## BaSnGe (Pnma)
DFT (r2SCAN) results
calculated direct band gap: 0.68 eV

## SrY2H4O2 (I4/mmm)
DFT (r2SCAN) results
compression modulus: 76 GPa

## Ca2Cu3O5 (Cmmm)
r2SCAN+U results
phonon mean free path at 50% cumulative lattice thermal conductivity at 300 K (BTE, r2SCAN+U): 8.6 nm
r2SCAN+U BTE 4ph share of heat-carrying phonon scattering at T = 300 K: 15.6 %

## LiNi7O8 (P-1), double counting: following, bands: r2scan, kelvin: 600
r2SCAN+DMFT at 600 K with no U on the anions, paramagnetic, with an assumed rate for phonons results
DMFT resistivity in the paramagnetic state at 600 K: 381 μΩ cm
Seebeck coefficient S of the paramagnetic phase at T = 600 K from DMFT: 55 uV/K

## Li5Cu3Hf2Ti2O12 (C2), gap: HSE06, wavelength: 589, thickness: 500
r2SCAN with independent particles and HSE06's gap results
polarization anisotropy of the absorption onset: 0.06 eV
absorption coefficient at 589 nm: 0.00 per μm
maximum theoretical power conversion efficiency (PCE) of a solar absorber layer 500 nm thick: 2.8 %
ε_∞ (IPA): 4.64
Abbe value: 14.2

## ScAl(BO3)2 (R-3)
DFT (r2SCAN) results
formation energy from the elements: -3.12 eV/atom

## MoO3 (molybdic anhydride) (R3), temperature: 900, bands: hse06, carriers: electrons, doping: 19
AMSET without the carriers' screening of phonons (r2SCAN's bands fitted to HSE06's, with spin-orbit coupling) results
ratio of POP to total scattering rate for electrons in the pristine crystal at T = 900 K: 87 %
polar optical phonon scattering rate of electrons in the pure crystal at 900 K: 425.0 per ps
electrical conductivity at an electron concentration of 10¹⁹ cm⁻³ and 900 K (AMSET): 3 S/cm
n-type Seebeck coefficient S (10¹⁹ cm⁻³, 900 K, AMSET): -591 uV/K

## GaHf2(CN2)N3 (P-6m2)
DFT (r2SCAN) results
electron effective mass for density of states calculations: 0.66 m_e
density of states effective mass of holes m_dh: 1.45 m_e
smallest vertical gap to the next band up among states near the conduction band edge: 0.15 eV
lightest principal electron mass: 0.60 m_e
electron effective mass in the heaviest direction: 0.66 m_e
energy separation between the CBM and the opposite-spin conduction band edge: 0.00 eV